Computed values

one copper atom incorporated on the silicon sublattice of NiSi at 4.9 Å below the Ni/Si-terminated (111) face, lattice parameters b < a < c
functional: BEEF-vdW on rescaled rev-vdW-DF2 geometries
remark: the same calculation in rev-vdW-DF2 missed its lab check on pure metals
substitution energy (Cu taken from solid Cu, Si returned to solid Si): 1.10 eV

SiH₄(a) → SiH₃(a) + H(a) on the Si-terminated (101̄2) face of TaSi₂
functional: RPBE//rev-vdW-DF2
activation barrier from the adsorbed reactant: 0.07 eV
energy of the transition state relative to the gas-phase reactant: -0.13 eV

single gas-phase pair of neutral Fe and As atoms, μ < 0 if As is δ−, lowest-energy electronic solution found
functional: scalar-relativistic r2SCAN
dipole moment (0.6 Å apart): 2.08 D
dipole moment (0.7 Å apart): 0.91 D
dipole moment (0.8 Å apart): 0.80 D
dipole moment (0.9 Å apart): 0.23 D
dipole moment (1 Å apart): -0.74 D
dipole moment (1.1 Å apart): 1.70 D

wurtzite-type AlN containing O at 6.25% of anion sites and charge-balancing cation vacancies at 2.08% of cation sites, (0001) film, ε_biaxial = -3%, Al₄₇N₄₅O₃ per cell
functional: r²SCAN
remark: the same calculation in r2SCAN+rVV10 missed its lab check
electromechanical coupling kt²: 2.6 %

4H-SiC [P6₃mc], F–B complex (F_C–B_Si), 4H polytype, charge +2, on the Si site with 4 C at 1.88 to 1.89 Å and the C site with 4 Si at 1.88 to 1.90 Å, atom: C with 1 B at 1.63 Å and 3 Si at 1.91 to 1.92 Å, 1.6 Å from the defect
functional: r2SCAN ΔSCF
remark: such values missed their lab check
core-level C 1s binding-energy shift (relative to the same site in the perfect crystal): 0.86 eV
core-level C 1s binding-energy shift (relative to the mean over C's sites in the perfect crystal): 0.84 eV
initial-state part of the C 1s shift (relative to the same site in the perfect crystal): 0.89 eV
final-state (screening) part of the C 1s shift (relative to the same site in the perfect crystal): -0.03 eV

HfO₂ in the tetragonal P42/nmc phase with 6.25% lanthanum and 6.25% niobium substitution on the cation sublattice, εxx = εyy = -2% referred to the polar phase's (001) plane, this phase's own lowest-energy orientation, one SQS realization, Hf₂₈La₂Nb₂O₆₄
functional: DFT-LDA
remark: the same calculation in r2SCAN+rVV10 missed its lab check; the tetragonal cell is distorted, and is tetragonal only on average
mean static permittivity (at fixed strain): 32.9
static permittivity normal to the film (at fixed strain, with its fourfold axis along the film's normal): 20.0
lowest principal static permittivity (at fixed strain): 20.0
middle principal static permittivity (at fixed strain): 37.5
highest principal static permittivity (at fixed strain): 41.3

perovskite SrTiO₃:Ba (3 Ba_Sr per 4 f.u.), lowest arrangement found, (111) film at -2% biaxial strain, space group Pm
functional: DD-PBE0 on r2SCAN+rVV10 geometries
remark: not checked against measurements; for one orientation of the dopants
calculated band gap: 3.50 eV

carbon-doped oxide (SiCOH) with two CH3 for every three Si (amorphous Si₂₇C₁₈O₄₅H₅₄ model), reaction Si-O + H2O → Si-OH + H-O of one molecule with one Si-O bond, attack at the Si of one SiO4 unit, 1.61 Å bond taken as typical, leaving O shared by 2 Si with a bridging angle of 145°
functional: r2SCAN on r2SCAN+rVV10 geometries
remark: the same calculation in r2SCAN+rVV10 missed its lab check on reaction energies; the glass is a bond-switching model
reaction energy (from the free gas and the empty glass, negative if favourable): 0.20 eV

reaction MoOClI(g) → MoClI(g) + O(g)
functional: PBE0-D3(BJ)//ωB97X-D3(BJ)
remark: not checked against measurements
bond dissociation energy at 0 K: 6.40 eV

dissociation of adsorbed HF into F* and H* on Ru(0001) at a F precoverage of 9.8 nm⁻², surface cell area 1.02 nm²
functional: RPBE//rev-vdW-DF2
remark: the barrier may be too high, as the path starts above the reactants' lowest state; the layer rearranges into a higher form than its reference, and a lower one may exist
reverse activation barrier from the separately adsorbed products: 1.07 eV
energy of the transition state relative to the gas-phase reactant: 1.40 eV

gas-phase ion-pair formation e⁻ + BCl2(NMe3) → BCl2⁻ + NMe3⁺ + e⁻
functional: CCSD(T)//ωB97X-D3(BJ)
remark: not checked against measurements
thermochemical threshold energy at 0 K: 7.91 eV

a 6-atom Mo cluster on monolayer MoS2, lowest form found, unreacted with the surface
functional: GGA-PBEsol
remark: the same calculation in r2SCAN+rVV10 missed its lab check; rests on an intact structure that is metastable against reacting with the surface
energy to detach one atom as an isolated adatom: 3.87 eV
energy to split into adsorbed clusters of 4 and 2 atoms: 4.89 eV